[r²SCAN+rVV10] hydroxylated rutile SnO2(110) with 4.7 terminal and 4.7 bridging OH groups per nm², reaction O-H* + SnMe4 → O-SnMe3* + CH4 (first ligand exchange), A = 1.29 nm² per surface cell (remark: sensitive to the slab's thickness): formed Sn-O bond length in the final state (FS) = 2.08 Å